Calculated properties

| Formula | Symmetry | Method | Volume [Å³/atom] |
|---|---|---|---|
| tetragonal intermetallic Fe5PtCoNi3 | #99 | DFT-PBEsol | 11.4 |
| orthorhombic intermetallic NiPdSn8 | #21 | SevenNet-0 (machine-learned potential) | 24.0 |
| tetragonal intermetallic Ru2NiAl | #123 | PET-OMat-S (machine-learned potential) | 12.9 |
| cubic LaCr7O12 (lanthanum chromium oxide) | #204 | MACE-MPA-0 (machine-learned potential) | 10.6 |